First-principles data

DFT (LDA) predicts that monoclinic H₄MnO₂BrCl (Cm, #8) (remark: not the ground state; doubtful) has a conduction-band effective mass of 2.16 m0.
DFT (r2SCAN) predicts that monoclinic InGa₂Al₃AsP₅ (Cm, #8) (remark: doubtful) has a conduction-band effective mass of 0.25 m0.
PBE+D3(BJ) predicts that rhombohedral Al₈As₃PSb₄ (R3m, #160) has a conduction-band effective mass of 0.13 m0.
DFT-PBE gives monoclinic Zn₂InAlGa₂O₈ (Cm, #8) a conduction-band effective mass of 0.22 m0.
DFT (LDA) gives monoclinic SnGeSe₂ (P2₁/m, #11) a conduction-band effective mass of 0.20 m0.
mBJ predicts that SiGe3As4O2 (P1) has a conduction-band effective mass of 0.33 m0.
PBEsol+D3 gives a 2D form of tetragonal GeS₂ (P4₂/nmc, #137) (3L) a conduction-band effective mass of 0.23 m0.
DFT-PBE predicts that rhombohedral Y₂AlGaO₆ (R-3, #148) has a conduction-band effective mass of 0.55 m0.
DFT-PBEsol gives rhombohedral Na₂PNbS₆ (R3, #146) a conduction-band effective mass of 0.81 m0.
DFT-PBEsol gives rhombohedral NaYS₂ (R-3m, #166) (remark: doubtful) a conduction-band effective mass of 0.52 m0.
r2SCAN+D3(BJ)-ATM predicts that orthorhombic NaY₂CuS₄ (Cmcm, #63) has a conduction-band effective mass of 0.74 m0.
DFT (LDA) gives tetragonal AlPO₄ (I-4, #82) a conduction-band effective mass of 0.60 m0.
GLLB-SC predicts that rhombohedral ZrSiC₂ (R3m, #160) has a conduction-band effective mass of 0.59 m0.
DFT-PBE gives triclinic YScGeSiO₇ (P1, #1) a conduction-band effective mass of 0.54 m0.
DFT-PBE predicts that monoclinic LaBr₂Cl (Pm, #6) (remark: doubtful) has a conduction-band effective mass of 6.15 m0.
DFT-PBEsol predicts that ZrHfTiGeO8 (Pm) has a conduction-band effective mass of 1.56 m0.
DFT (LDA) predicts that a sheet of monoclinic GaTe (C2/m) (2 layers) has a conduction-band effective mass of 0.24 m0.
DFT-PBEsol predicts that tetragonal Ca₄OF₆ (P4₂/nmc, #137) has a conduction-band effective mass of 0.57 m0.
PBEsol+D3 predicts that triclinic Ga₄Al₂AsP₅ (P1, #1) (remark: doubtful) has a conduction-band effective mass of 0.33 m0.
DFT (LDA) gives a sheet of 3R-MoSe2 (R3m) (1 layer) (remark: doubtful) a conduction-band effective mass of 0.57 m0.
DFT (LDA) gives a 2D form of orthorhombic W₂Se₃Te (Pmn2₁, #31) (thickness 1 layer) a conduction-band effective mass of 0.42 m0.
DFT (LDA) predicts that tetragonal K₂PdCl₄ (P4/mmm, #123) has a conduction-band effective mass of 0.93 m0.
DFT-PBEsol gives orthorhombic Al₅PAs₄ (Imm2, #44) (remark: doubtful) a conduction-band effective mass of 0.31 m0.
DFT (LDA) predicts that monoclinic W₂MoS₅Se (Cm, #8) (remark: doubtful) has a conduction-band effective mass of 0.56 m0.